Formula  Space group  Method  Long-wavelength birefringence in the independent-particle approximation  Static refractive index in the independent-particle approximation
SrHgTi2O6  P42/nmc  r2SCAN with independent particles and HSE06's gap, at long wavelengths  0.053  2.42